First-principles data

When the scandium–hydrogen complex (Sc<sub>Zr</sub>–H<sub>i</sub>) in baddeleyite (ZrO<sub>2</sub>) (charge +1, spin 1/2, about C1 symmetry, nucleus: Zr with 7 O at 2.02 to 2.29 Å, 2.18 Å from the atom with the most spin) is calculated with HSE (remark: a lower, rearranged state exists; the isotropic part is numerically unsure by about 3 MHz; the isotropic part lacks core polarization), the ⁹¹Zr principal hyperfine coupling constant of smallest magnitude is 10.5 MHz, the zirconium-91 principal hyperfine coupling (intermediate in magnitude) is 11.4 MHz and the largest-magnitude principal value of the ⁹¹Zr hyperfine tensor is 12.5 MHz. When the aluminum–scandium complex (Al<sub>Zr</sub>–Sc<sub>Hf</sub>) in ordered Hf<sub>0.5</sub>Zr<sub>0.5</sub>O<sub>2</sub> (Pc) (polar orthorhombic phase, Hf and Zr in alternate (001) planes, charge -1, spin 1/2, about C1 symmetry, nucleus: Zr with 7 O at 2.03 to 2.31 Å, 4.72 Å from the atom with the most spin) is calculated with HSE (remark: this charge is never the stable one; the isotropic part is numerically unsure by about 3 MHz; the isotropic part lacks core polarization), the ⁹¹Zr principal hyperfine coupling constant of smallest magnitude is -1.89 MHz, the zirconium-91 principal hyperfine coupling (intermediate in magnitude) is -1.94 MHz and the largest-magnitude principal value of the ⁹¹Zr hyperfine tensor is -3.99 MHz.